First-principles data

ordered HfS$_{1.5}$Se$_{0.5}$ in P3m1 by PBE+D3(BJ) -> a 3.534 Å, lattice constant c 12.23 Å, mass per unit volume 6.679 g/cm^3, ⟨d$_{NN}$⟩ 2.575 Å
HfPtS$_4$ in P2/m, under biaxial strain of -1% in the (100) plane by PBE+D3(BJ) -> a 5.671 Å, unit-cell parameter b 3.560 Å, lattice constant c 5.824 Å, mass per unit volume 7.092 g/cm^3, ⟨d$_{NN}$⟩ 2.442 Å, min. S–1NN distance 2.414 Å
BVO$_4$ in I-4, uniaxial [110] strain of +0.8% by PBEsol -> a 5.010 Å, lattice constant c 7.253 Å, mass per unit volume 2.294 g/cm^3, ⟨d$_{NN}$⟩ 1.501 Å, min. O–1NN distance 1.460 Å, largest O–ligand distance in the first coordination shell 1.461 Å
AlB$_3$N$_4$ in Pmm2, under an applied pressure of 4 GPa by PBE+D3(BJ) -> a 2.625 Å, unit-cell parameter b 6.098 Å, lattice constant c 4.689 Å, mass per unit volume 2.554 g/cm^3, ⟨d$_{NN}$⟩ 1.493 Å, min. B–1NN distance 1.361 Å
ordered In$_{0.6}$Ga$_{0.4}$As$_{0.4}$Sb$_{0.6}$ in Cm, uniaxial [100] strain of +1.5% by PBEsol -> a 14.75 Å, unit-cell parameter b 4.357 Å, lattice constant c 10.71 Å, mass per unit volume 5.592 g/cm^3, ⟨d$_{NN}$⟩ 2.601 Å, min. As–1NN distance 2.481 Å
TiV2RuO6 in R3, -0.5% biaxial strain in the (0001) plane by PBEsol -> a 4.857 Å, lattice constant c 14.50 Å, mass per unit volume 5.830 g/cm^3, ⟨d$_{NN}$⟩ 1.952 Å, min. Ti–1NN distance 1.927 Å, largest Ti–ligand distance in the first coordination shell 2.058 Å
Cd2PI in P3m1, +2% uniaxial strain along [11-20] by PBEsol -> a 4.336 Å, lattice constant c 7.542 Å, mass per unit volume 5.099 g/cm^3, ⟨d$_{NN}$⟩ 2.595 Å, min. I–1NN distance 2.968 Å, largest I–ligand distance in the first coordination shell 2.982 Å
VSnS4 in P2/m, +0.8% uniaxial strain along [001] by PBE+D3(BJ) -> a 5.401 Å, unit-cell parameter b 3.435 Å, lattice constant c 6.318 Å, mass per unit volume 4.220 g/cm^3, ⟨d$_{NN}$⟩ 2.409 Å, min. V–1NN distance 2.370 Å
CoNiCu in P3m1 by PBE -> a 2.503 Å, lattice constant c 6.211 Å, mass per unit volume 8.925 g/cm^3, ⟨d$_{NN}$⟩ 2.473 Å, min. Co–1NN distance 2.458 Å, largest Co–ligand distance in the first coordination shell 2.563 Å
Cs$_2$Rb$_2$NCl in Pm by PBEsol -> a 8.004 Å, unit-cell parameter b 5.427 Å, lattice constant c 10.17 Å, mass per unit volume 3.669 g/cm^3, ⟨d$_{NN}$⟩ 2.901 Å, lattice parameter β (conventional cell) 95.15 degrees
ordered WS$_{0.75}$Se$_{1.25}$ in P3m1, under biaxial strain of -3% in the (0001) plane by PBE+D3(BJ) -> a 3.132 Å, lattice constant c 25.31 Å, mass per unit volume 9.469 g/cm^3, ⟨d$_{NN}$⟩ 2.455 Å, min. W–1NN distance 2.396 Å, largest W–ligand distance in the first coordination shell 2.518 Å
ordered Hf$_{0.25}$Ti$_{0.75}$N in C2/m, under biaxial strain of +4.5% in the (001) plane by r2SCAN -> a 10.55 Å, unit-cell parameter b 3.193 Å, lattice constant c 5.180 Å, mass per unit volume 7.315 g/cm^3, ⟨d$_{NN}$⟩ 2.116 Å, min. N–1NN distance 2.080 Å